- the second intermediate in the aqueous cleavage of the Si-P bond of Si(OH)3-PH2 (a cluster model of phosphorus-doped silicon) by HF2⁻, 3 further explicit waters, etchant at 1 mol/L, associative path; at this point: with the bond broken and a new group on the center: ωB97M-V/SMD//B3LYP-D4 intrinsic atomic orbital charge on the central Si 2.00 e, intrinsic atomic orbital charge on the leaving P -0.65 e, Si-F Wiberg bond order (new bond) 0.62
- bare TiN (100) substrate, C atom (bonded to 3 H and C) of intact adsorbed HNEtMe, coverage 0.86 per nm²: r2SCAN on r2SCAN+rVV10 geometries Bader charge of C (ground state) -0.02 e